Crystal & Symmetry & System & experiment & Functional & Remark & Result \\
\hline
RbCl3 & P-1 & (100) surface, 11.0 Å film & - & HSE12s & - & calculated minimum direct band gap 3.775 eV \\
tetragonal thallium monosulfide & I4/mcm, No. 140 & (100) surface, 7.7 Å slab & bulk TlS (α-NaFeO2 type, R-3m): optical gap = 1.0 eV (normal conditions, approximate, optical absorption) & hybrid DFT (HSE06) & - & calculated minimum direct band gap 2.131 eV \\
rhombohedral Zn$_{2}$In$_{2}$O$_{5}$ & R3m, No. 160 & (11-20) surface, 6.9 Å slab & - & N12 & - & calculated minimum direct band gap 1.196 eV \\
orthorhombic Sc$_{2}$TiO$_{5}$ & Cmcm, No. 63 & (010) surface, 10.2 Å slab & - & hybrid DFT (HSE06) & - & calculated minimum direct band gap 4.931 eV \\
RbNaZnS2 & C2/c & (100) surface, 10.1 Å film & - & DFT (LDA) & - & calculated minimum direct band gap 1.426 eV \\
V2FeNiSn2 & I-42d & - & - & DFT (r2SCAN) & - & calculated minimum direct band gap 0.845 eV \\
monoclinic CdSnGe$_{2}$O$_{6}$ & C2/c, No. 15 & (001) surface, 10.5 Å slab & - & HSE12s & - & calculated minimum direct band gap 2.755 eV \\
α-Zr$_{2}$N$_{2}$S & - & (11-20) surface, 3.6 Å slab & - & hybrid DFT (HSE06) & - & calculated minimum direct band gap 1.893 eV \\
MgLaNO & Pca21 & - & - & r2SCAN+D3(BJ)-ATM & - & calculated minimum direct band gap 1.833 eV \\
In2SnMoO8 & Cmmm & (010) surface, 10.4 Å film & - & HSE12 & - & calculated minimum direct band gap 2.729 eV \\
monoclinic InAl$_{5}$As$_{6}$ & C2, No. 5 & (100) surface, 18.3 Å slab & - & HSEsol & - & calculated minimum direct band gap 1.582 eV \\
trigonal SrCa$_{2}$N$_{2}$ & P-3m1, No. 164 & (11-20) surface, 7.9 Å slab & - & PBEsol+D3 & - & calculated minimum direct band gap 0.865 eV \\
tetragonal CsNaTe & P4/nmm, No. 129 & (100) surface, 10.5 Å slab & - & MVS & - & calculated minimum direct band gap 3.082 eV \\
rhombohedral ZnGaAsS & R3m, No. 160 & (11-20) surface, 17.6 Å slab & - & hybrid DFT (HSE06) & - & calculated minimum direct band gap 2.158 eV \\
InAlN2 & Pna21 & (010) surface, 10.0 Å film & Al0.5In0.5N (alloy, wurtzite, P63mc): optical gap = 2.56 eV (film, sputtered on sapphire, degenerate n-type 10^20-10^21 cm-3, Burstein-Moss shifted) & HSE12s & - & calculated minimum direct band gap 2.551 eV \\
monoclinic Cs$_{3}$IrF$_{6}$ & C2/m, No. 12 & (010) surface, 9.6 Å slab & - & hybrid DFT (HSE06) & - & calculated minimum direct band gap 3.257 eV \\
tetragonal Na$_{4}$OI$_{2}$ & I4/mmm, No. 139 & - & - & HISS & - & calculated minimum direct band gap 4.335 eV \\
rhombohedral InAl$_{4}$P$_{4}$As & R3m, No. 160 & (11-20) surface, 5.9 Å slab & - & HISS & - & calculated minimum direct band gap 1.394 eV \\
hexagonal scandium polonide & P6$_{3}$/mmc, No. 194 & (11-20) surface, 8.0 Å slab & - & hybrid DFT (HSE06) & - & calculated minimum direct band gap 0.530 eV \\
monoclinic BiIn$_{2}$SbTe$_{6}$ & Pm, No. 6 & nanosheet, 1-layer slab & - & HSE06+D3 & - & calculated minimum direct band gap 1.340 eV \\
monoclinic InGa$_{2}$AlO$_{6}$ & C2/c, No. 15 & - & - & r2SCAN+rVV10 & - & calculated minimum direct band gap 2.781 eV \\
trigonal Pb$_{2}$SnSTe$_{2}$ & P3m1, No. 156 & (11-20) surface, 11.0 Å slab & - & hybrid DFT (HSE06) & - & calculated minimum direct band gap 1.337 eV \\
orthorhombic Y$_{2}$PtSi & Amm2, No. 38 & (010) surface, 4.0 Å slab & - & r2SCAN+SOC & - & calculated minimum direct band gap 0.267 eV \\
MgCd3HgTe5 & Cm & (010) surface, 9.2 Å film & - & hybrid DFT (HSE06) & - & calculated minimum direct band gap 2.156 eV \\
cubic CsBaIrH$_{6}$ & F-43m, No. 216 & (110) surface, 5.8 Å slab & - & hybrid DFT (HSE06) & - & calculated minimum direct band gap 3.747 eV \\
monoclinic ZnSeF & C2, No. 5 & (100) surface, 10.2 Å slab & - & HSEsol & - & calculated minimum direct band gap 2.192 eV \\
monoclinic ordered Sn$_{0.4}$Ge$_{0.6}$Te & Cm, No. 8 & (010) surface, 8.5 Å slab & - & HISS & - & calculated minimum direct band gap 1.041 eV \\
rhombohedral HfSeHBr & R3m, No. 160 & nanosheet, number of layers: 2 & - & HISS+SOC & - & calculated minimum direct band gap 1.848 eV; directional harmonic mean hole mass ⟨1/m$_{h}$*⟩⁻¹ 0.468 m0 \\
monoclinic CdBiS$_{2}$Cl & C2/m, No. 12 & - & - & r2SCAN+D3(BJ) & - & calculated minimum direct band gap 2.189 eV \\
trigonal AlSiO$_{3}$ & P-31m, No. 162 & (10-10) surface, 8.2 Å slab & - & HISS & - & calculated minimum direct band gap 5.874 eV \\
monoclinic Sn$_{2}$TeSe$_{6}$ & C2/m, No. 12 & nanosheet, number of layers: 2 & - & r2SCAN+D3(BJ) & - & calculated minimum direct band gap 1.192 eV \\
orthorhombic PtGeS & Pca2$_{1}$, No. 29 & (100) surface, 11.7 Å slab & - & DFT (r2SCAN) & doubtful: the gap is so narrow that the bands may be crossed or inverted & calculated minimum direct band gap 0.436 eV \\